{"formula": "Ir₃NiSi₂", "sg": "I4̄2d", "xc": "MACE-MPA-0 (machine-learned potential)", "volume [Å³/atom]": 14}
{"formula": "zincite (zinc(II) oxide)", "case": "(101̄0) in-plane biaxial strain of +1.2%", "xc": "SCAN+rVV10", "hole mass (harmonic mean over directions) [m_e]": 0.559, "energy relative to the unstrained cell [meV/atom]": 1.909, "mean in-plane stress, positive in tension [GPa]": 2.264, "experiment": "unstrained ZnO (wurtzite, P63mc): hole mass = 0.59 m_e (single value)"}